First-principles data

## iron niobium fluoride FeNbF6 (#225), neutral missing Nb atom, 32-atom cell
PBEsol results
DOS within ~0.4 eV of EF: 0.334 states/eV per atom
near-EF spin polarization: -52.94 %
cell spin magnetic moment: 16.99 μB

## tantalum gallium carbide Ta5Ga2C3 (#166)
PBEsol results
DOS within ~0.4 eV of EF: 0.277 states/eV per atom

## ordered PtSSe0.6Te0.4 (#156)
r2SCAN results
DOS within ~0.4 eV of EF: 0.248 states/eV per atom

## Mg-Hf-Pt-Bi compound MgHfPt2Bi2 (#122)
r2SCAN-L results
DOS within ~0.4 eV of EF: 0.119 states/eV per atom

## Ni-Cu-In compound Ni2Cu2In3 (#42)
HSE06 results
DOS within ~0.4 eV of EF: 0.269 states/eV per atom

## strontium copper oxide Sr3Cu2O7 (#139), Ba-for-Sr substitution (9-fold site), 1 in 12
r2SCAN+D3(BJ)-ATM+SOC results
DOS within ~0.4 eV of EF: 0.490 states/eV per atom

## Pd2Si (P31m), Sn substituting for Si (site 2 of 2), 1 in 9
HSE06 results
DOS within ~0.4 eV of EF: 0.172 states/eV per atom

## Y2SiS (I41/amd)
PBEsol results
DOS within ~0.4 eV of EF: 0.289 states/eV per atom
modulus of rigidity (Hill average): 52.34 GPa
Hill-averaged Young's modulus: 129.6 GPa
elastic modulus C11: 202.9 GPa
elastic modulus C12: 24.10 GPa
elastic modulus C13: 21.79 GPa